Computed values

La2ScAlO6 (R-3) by HSE06 => calculated bandgap 6.20 eV
RhNaS2 (P-3m1) by BEEF-vdW => calculated bandgap 0.93 eV
ZnCu2SiS3Se(010) slab (Cm), thickness t = 14.8 Å by HSE06 => calculated bandgap 2.64 eV
MgPd2As, (001) film, about 8 Å thick (on the ordered crystal's own axes), with In for the outermost Mg by v2-sregTM => calculated bandgap 0.00 eV